{"formula": "yttrium scandium silver oxide (Y2ScAgO)", "sg": "P4/mmm, No. 123", "xc": "DFT (r2SCAN)", "avg. Bader charge (Y) [e]": 1.45, "avg. Bader charge (Sc) [e]": 1.23, "avg. Bader charge (Ag) [e]": -2.53, "avg. Bader charge (O) [e]": -1.60}
{"formula": "tantalum oxide (Ta2O5)", "sg": "Pmma, No. 51", "xc": "DFT (r2SCAN)", "avg. Bader charge (Ta) [e]": 3.08, "avg. Bader charge (O) [e]": -1.23}
{"formula": "C16H10Br2F4N2", "sg": "P-1", "xc": "r2SCAN+rVV10", "avg. Bader charge (C) [e]": 0.32, "avg. Bader charge (H) [e]": 0.10, "avg. Bader charge (N) [e]": -1.35, "avg. Bader charge (Br) [e]": -0.34, "avg. Bader charge (F) [e]": -0.68}
{"formula": "La5Co2Cu intermetallic", "sg": "I4/mcm, No. 140", "xc": "DFT (r2SCAN)", "avg. Bader charge (La) [e]": 0.86, "avg. Bader charge (Co) [e]": -1.43, "avg. Bader charge (Cu) [e]": -1.43}
{"formula": "Ca4CuAl3 intermetallic", "sg": "Pmm2, No. 25", "xc": "DFT (r2SCAN)", "avg. Bader charge (Ca) [e]": 1.32, "avg. Bader charge (Cu) [e]": -1.88, "avg. Bader charge (Al) [e]": -1.13}
{"formula": "BaAg2F4", "sg": "I41/a", "xc": "DFT (r2SCAN)", "avg. Bader charge (Ag) [e]": 0.71, "avg. Bader charge (Ba) [e]": 1.72, "avg. Bader charge (F) [e]": -0.79}
{"formula": "scandium cobalt gallium selenide (Sc2CoGaSe)", "sg": "P4/nmm, No. 129", "xc": "DFT (r2SCAN)", "avg. Bader charge (Sc) [e]": 1.55, "avg. Bader charge (Co) [e]": -0.64, "avg. Bader charge (Ga) [e]": -0.92, "avg. Bader charge (Se) [e]": -1.54}
{"formula": "iron cobalt aluminum silicide (Fe4Co8Al3Si)", "sg": "R-3m, No. 166", "xc": "DFT (r2SCAN)", "avg. Bader charge (Fe) [e]": 0.29, "avg. Bader charge (Co) [e]": -0.89, "avg. Bader charge (Al) [e]": 1.95, "avg. Bader charge (Si) [e]": 0.13}
{"formula": "Tl2SrNpSe4", "sg": "P2/m", "xc": "r2SCAN+rVV10", "avg. Bader charge (Tl) [e]": 0.56, "avg. Bader charge (Sr) [e]": 1.48, "avg. Bader charge (Np) [e]": 1.89, "avg. Bader charge (Se) [e]": -1.12}
{"formula": "Ca2Pd3Al5 intermetallic", "sg": "Ibam, No. 72", "xc": "DFT (r2SCAN)", "avg. Bader charge (Ca) [e]": 1.37, "avg. Bader charge (Pd) [e]": -2.51, "avg. Bader charge (Al) [e]": 0.96}
{"formula": "strontium magnesium gallium silicide (SrMgGa2Si)", "sg": "Imm2, No. 44", "xc": "DFT (r2SCAN)", "avg. Bader charge (Sr) [e]": 1.36, "avg. Bader charge (Mg) [e]": 1.50, "avg. Bader charge (Ga) [e]": -0.73, "avg. Bader charge (Si) [e]": -1.41}
{"formula": "palladium tin arsenide (PdSn5As4)", "sg": "I4/mmm, No. 139", "xc": "DFT (r2SCAN)", "avg. Bader charge (Pd) [e]": -0.63, "avg. Bader charge (Sn) [e]": 0.72, "avg. Bader charge (As) [e]": -0.74}
{"formula": "C4H10Al3FNO13P3", "sg": "P-1, No. 2", "xc": "r2SCAN+rVV10", "avg. Bader charge (F) [e]": -0.90}
{"formula": "sodium palladium selenide (Na2PdSe2)", "sg": "Cmc21, No. 36", "xc": "DFT (r2SCAN)", "avg. Bader charge (Na) [e]": 0.85, "avg. Bader charge (Pd) [e]": 0.01, "avg. Bader charge (Se) [e]": -0.85}
{"formula": "Mg2Hf2Pt3", "sg": "R-3m", "xc": "DFT (r2SCAN)", "avg. Bader charge (Mg) [e]": 1.55, "avg. Bader charge (Hf) [e]": 1.82, "avg. Bader charge (Pt) [e]": -2.25}
{"formula": "rubidium calcium uranium oxide (Rb2Ca2UO6)", "sg": "C2/m, No. 12", "xc": "DFT (r2SCAN)", "avg. Bader charge (Rb) [e]": 0.85, "avg. Bader charge (Ca) [e]": 1.57, "avg. Bader charge (U) [e]": 2.90, "avg. Bader charge (O) [e]": -1.29}
{"formula": "Nd2Be2SiO7", "sg": "P-421m", "xc": "DFT (r2SCAN)", "avg. Bader charge (Nd) [e]": 2.25, "avg. Bader charge (Be) [e]": 1.76, "avg. Bader charge (Si) [e]": 3.31, "avg. Bader charge (O) [e]": -1.62}
{"formula": "MnCoSn4 intermetallic", "sg": "I422, No. 97", "xc": "DFT (r2SCAN)", "avg. Bader charge (Mn) [e]": 0.26, "avg. Bader charge (Co) [e]": -0.31, "avg. Bader charge (Sn) [e]": 0.01}
{"formula": "titanium niobium platinum nitride (Ti2NbPtN)", "sg": "P4/mmm, No. 123", "xc": "DFT (r2SCAN)", "avg. Bader charge (Ti) [e]": 1.49, "avg. Bader charge (Nb) [e]": 1.34, "avg. Bader charge (Pt) [e]": -2.36, "avg. Bader charge (N) [e]": -1.95}
{"formula": "iron aluminum carbide (Fe4Al2C)", "sg": "I41/amd, No. 141", "xc": "DFT (r2SCAN)", "avg. Bader charge (Fe) [e]": -0.36, "avg. Bader charge (Al) [e]": 1.42, "avg. Bader charge (C) [e]": -1.40}
{"formula": "Mg6Ge2Si", "sg": "Immm", "xc": "DFT (r2SCAN)", "avg. Bader charge (Mg) [e]": 1.55, "avg. Bader charge (Ge) [e]": -3.09, "avg. Bader charge (Si) [e]": -3.14}
{"formula": "Co3O2F4", "sg": "C2/m, No. 12", "xc": "r2SCAN+U", "avg. Bader charge (Co) [e]": 1.71, "avg. Bader charge (O) [e]": -1.05, "avg. Bader charge (F) [e]": -0.76}
{"formula": "titanium iron silicide (Ti3Fe4Si4)", "sg": "Immm, No. 71", "xc": "DFT (r2SCAN)", "avg. Bader charge (Ti) [e]": 1.40, "avg. Bader charge (Fe) [e]": -0.26, "avg. Bader charge (Si) [e]": -0.79}
{"formula": "RuGa2 intermetallic", "sg": "Fddd, No. 70", "xc": "DFT (r2SCAN)", "avg. Bader charge (Ru) [e]": -0.65, "avg. Bader charge (Ga) [e]": 0.32}
{"formula": "YRh3Sn2", "sg": "P6mm", "xc": "DFT (r2SCAN)", "avg. Bader charge (Y) [e]": 1.76, "avg. Bader charge (Rh) [e]": -0.87, "avg. Bader charge (Sn) [e]": 0.42}
{"formula": "indium zirconium selenide (In3ZrSe6)", "sg": "P21/m, No. 11", "xc": "r2SCAN+rVV10", "avg. Bader charge (In) [e]": 1.01, "avg. Bader charge (Zr) [e]": 2.00, "avg. Bader charge (Se) [e]": -0.84}
{"formula": "magnesium chromium chloride (MgCrCl4)", "sg": "C2/c, No. 15", "xc": "r2SCAN+U+rVV10", "avg. Bader charge (Mg) [e]": 1.74, "avg. Bader charge (Cr) [e]": 1.38, "avg. Bader charge (Cl) [e]": -0.78}
{"formula": "cobalt iridium oxide (Co2IrO6)", "sg": "P42/mnm, No. 136", "xc": "r2SCAN+U", "avg. Bader charge (Co) [e]": 1.60, "avg. Bader charge (Ir) [e]": 2.22, "avg. Bader charge (O) [e]": -0.90}
{"formula": "lithium zinc germanide (Li8Zn2Ge3)", "sg": "R-3c, No. 167", "xc": "DFT (r2SCAN)", "avg. Bader charge (Li) [e]": 0.85, "avg. Bader charge (Zn) [e]": -0.32, "avg. Bader charge (Ge) [e]": -2.05}
{"formula": "ScZrCo2 intermetallic", "sg": "Fm-3m, No. 225", "xc": "DFT (r2SCAN)", "avg. Bader charge (Sc) [e]": 1.47, "avg. Bader charge (Zr) [e]": 1.32, "avg. Bader charge (Co) [e]": -1.40}
{"formula": "Ba2FeScAsO3", "sg": "P4/nmm", "xc": "DFT (r2SCAN)", "avg. Bader charge (Ba) [e]": 1.48, "avg. Bader charge (Fe) [e]": 0.55, "avg. Bader charge (Sc) [e]": 2.00, "avg. Bader charge (As) [e]": -1.23, "avg. Bader charge (O) [e]": -1.43}
{"formula": "Sr7NbSi2N9", "sg": "P21/m", "xc": "DFT (r2SCAN)", "avg. Bader charge (Sr) [e]": 1.47, "avg. Bader charge (Nb) [e]": 2.23, "avg. Bader charge (Si) [e]": 3.07, "avg. Bader charge (N) [e]": -2.07}